First-principles data

When ZrAuIn (Cmcm) is calculated with optB88-vdW (remark: doubtful: it includes the strain energy of another functional's geometry), the energy relative to the F-43m structure is 68.59 meV/atom.